Compound  Symmetry  System  Theory  Remark  Result
one H trapped in an O vacancy in amorphous InGaZnO4  -  q = -1, H–Zn = 1.54 Å, H–Ga = 1.95 Å, nearest O at 2.40 Å from H  DFT-r2SCAN  a learned potential made the glass; this method's wavenumbers just missed their lab check  highest-frequency H vibrational mode (harmonic) 1900 1/cm; QTAIM charge of H -0.42 e
4H-SiC  P63mc  N migration by the vacancy mechanism, path: the lowest for long-range travel within one plane, on Si's site, paired with a vacancy of Si, charge -2  DD-r²SCAN  the supercell may bias an open shell's anisotropy; not checked against measurements  lowest eigenvalue of the saddle-point elastic dipole tensor relative to the orientation-averaged ground state (positive for lattice expansion) -10.3 eV; intermediate principal value of the saddle-point elastic dipole tensor relative to the orientation-averaged ground state (positive = expansive) 12.4 eV; max. principal value of the migration dipole tensor, transition state minus orientational average of the ground state (> 0 for expansion) 31.8 eV
antipolar orthorhombic (Pbca) ZrO2 with N on 6.25% of the anion sites and compensating vacancies on 3.12% of the O sites  -  stress-free, Zr32O58N4 cell  DFT (LDA)  not checked against measurements; the polar phase is strongly distorted; a more distorted form of the stress-free polar phase is lower  energy referenced to the polar Pca21 structure -17.7 meV per formula unit
polar orthorhombic (Pca21) HfO2 with La on 12.5% of the cation sites and compensating vacancies on 3.12% of the O sites  -  stress-free, one quasi-random Hf28La4O62 cell  HSE06 on r²SCAN+rVV10 geometries  not checked against measurements  computed E_g (counting any defect levels) 5.6 eV
hydroxylated tetragonal SrTiO3(001), SrO-ended, with 3.3 OH that bridge two Sr and 3.3 lattice OH per nm²  -  etch step *Sr + *OH + HF(g) + H2O(g) → *Sr-F + H2O(g) + H2O(g) (HF turning OH into H2O, with H2O as the proton's relay, with its F going to Sr), surface area of 1.21 nm² per cell  RPBE//r²SCAN+rVV10  not checked against measurements; a higher saddle may lie on the way; the saddle covers only a later part of the step; the saddle covers only part of the step; the saddle may be that of another motion; the surface is metastable, as it has a lower form  energy barrier of the back reaction from the adsorbed products -0.03 eV
clean (-111)-oriented monoclinic HfO2 surface  -  C atom (bonded to 2 H, C and Zn) of intact adsorbed ZnEt2, 0.76 nm⁻² coverage  HSE06 ΔSCF on r²SCAN+rVV10 geometries  its lab check passed, but had no case like this  C 1s BE (vs. E_vac of the adsorbate-free surface, one-point calibration to experiment) 288.86 eV
h-BN  -  substitutional C impurity at the N site (C(N)), at the measured lattice, charge 0, spin 1/2, about D3h symmetry, nucleus: B with 2 N at 1.44 Å and 1 C at 1.51 Å, 1.51 Å from the atom with the most spin, mean of 3 alike  r²SCAN on HSE06 geometries  -  ¹¹B quadrupolar coupling constant C_Q 4.20 MHz; Voronoi spin population of the atom 0.032 electrons
2×1-reconstructed clean Si(001) surface at +3.0% biaxial in-plane strain  -  reaction SiH4(g) → SiH3* + H* (dissociative adsorption) at the two atoms of one dimer (bare Si and bare Si), A = 2.51 nm² per surface cell  RPBE//r²SCAN+rVV10  not checked against measurements  adsorption energy of the reactant before it reacts (negative values mean binding) -0.01 eV; energy of the product relative to the separated reactants -1.77 eV
thermal ALD of TiAl on Al-terminated γ-TiAl(110) from TiI4, then Al(CH3)3, then H2  -  doses: 10 Pa for 2 s then 100 Pa for 10 s then 100 Pa for 10 s, with 5 s purges  a mean-field microkinetic model on RPBE//rev-vdW-DF2 (worse than guessing on published processes)  this model missed its lab check; saturation is unsure, as dense layers rebuild the surface; no growth of TiAl; that may be false, as this functional puts deposition too far uphill; not yet steady  net per-cycle Al growth at 100 °C -0.0061 atoms/nm²; net per-cycle Ti growth at 100 °C 0.023 atoms/nm²
Ti interstitial in a-Ti35Al15N50  -  starting positions at the largest voids, after relaxation, mean over sites  DFT-r2SCAN  this method missed its lab check; a learned potential made the glass; the glass settled further at some sites; some hops end in hardly any well; some hops don't start from their lowest state; single hops understate the barrier to diffusion  lowest barrier for a single hop 2.07 eV; dissolution energy at the saddle point of the lowest-barrier hop, relative to bulk Ti 0.96 eV
amorphous ternary oxide containing indium and gallium in a mole ratio of 1 to 1  -  In atom (neighbours O at 2.03, 2.06, 2.06 and 2.09 Å; nearest metal Ga at 3.25 Å; 2.54 Å from the defect) at interstitial H (charge 0; as H on metal; nearest metals In at 1.9 Å, Ga at 2.3 Å, In at 2.5 Å, Ga at 2.9 Å and In at 3.1 Å)  DFT-r2SCAN  a learned potential made the glass; the structure isn't a minimum in HSE06; this method's Ga and In couplings were 30 to 70% too small in two measured radicals; the isotropic part lacks core polarization; this form is never the stable one in HSE06  ¹¹⁵In Fermi contact hyperfine coupling -96.0 MHz; ¹¹⁵In hyperfine interaction along the principal axis of weakest coupling -92.0 MHz; intermediate-magnitude principal value of the ¹¹⁵In hyperfine tensor -95.0 MHz; principal ¹¹⁵In hyperfine coupling constant of greatest magnitude -100 MHz
Ga2O3 in the amorphous state  -  Ga atom (neighbours O at 1.85, 1.85 and 1.86 Å; H at 1.57 Å; nearest metal Ga at 3.06 Å; 1.57 Å from the defect) at an O vacancy holding one H (charge +1; as H on metal; the missing O was bonded to 4 Ga; nearest metals Ga at 1.8 Å, Ga at 2.1 Å, Ga at 2.2 Å, Ga at 2.3 Å and Ga at 3.4 Å)  r²SCAN ΔSCF  not checked against measurements; a learned potential made the glass; without the cell's charged background, about 0.2 eV higher per unit of positive charge  gallium 2p core-level binding energy minus its mean value in the film without defects -0.01 eV